DFT results

Cs2NaFeH6 (space group P-3m1), (11-20) surface, 6.2 Å film by DFT-PBEsol -> distance between the film's outermost nuclei 4.633 Å, shortest distance between two atoms 1.564 Å
CaMnAsH (space group #129), (100) slab, 3.8 Å film by DFT-PBEsol -> distance between the film's outermost nuclei 2.351 Å, shortest distance between two atoms 2.201 Å
BaFe₂H₆ (space group #191), (101̄1) slab, 12.3 Å film by DFT (r2SCAN) -> distance between the film's outermost nuclei 11.41 Å, shortest distance between two atoms 1.652 Å
PtAu₄Ag (space group #36), (010) slab, 22.1 Å film by DFT (r2SCAN) (remark: doubtful: the cells may differ in a second way, such as a distortion that only some of them made, so their differences needn't come from the stated change) -> distance between the film's outermost nuclei 21.14 Å
FrAsH (space group C2/m), (010) surface, 5.7 Å film by DFT (r2SCAN) -> distance between the film's outermost nuclei 4.058 Å, shortest distance between two atoms 1.551 Å
K₂PuCl₆ (space group #12), (110) slab, 11.7 Å film by DFT-PBEsol (remark: doubtful: the cells may differ in a second way, such as a distortion that only some of them made, so their differences needn't come from the stated change) -> distance between the film's outermost nuclei 8.537 Å
KInSbH (space group R3m), (11-20) surface, 11.3 Å film by hybrid DFT (HSE06) -> distance between the film's outermost nuclei 9.729 Å, shortest distance between two atoms 1.813 Å
BaVNiP₂ (space group #119), (100) slab, 5.8 Å film by DFT-PBEsol (remark: doubtful: the cells may differ in a second way, such as a distortion that only some of them made, so their differences needn't come from the stated change) -> distance between the film's outermost nuclei 4.014 Å